When a (0001) film of Sb (about 7 Å thick) is calculated with GGA-PBEsol, the a-axis lattice constant is 4.311 Å, the average nearest-neighbor distance is 2.911 Å and the thickness t measured between outermost atomic centres is 5.219 Å.
When SnSiC2 in P3m1 is calculated with HSE06@PBE, the calculated largest gap near EF is 1.837 eV and the calculated energy separation between the highest filled and lowest empty states is 1.837 eV.
When the point defect In_Ag in Sn2Cu5Ag in Pmm2 (substituted fraction x = 1/4) is calculated with r²SCAN, the N(E) within ~0.4 eV of EF is 0.231 states/eV per atom.
We ran GGA-PBE on MoWTa in Cmmm (remark: doubtful: it includes the strain energy of another functional's geometry) and found that its energy of mixing ΔE_mix (reference states: W2Mo and Ta2Mo, both in space group Fmmm) is -68.98 meV/atom.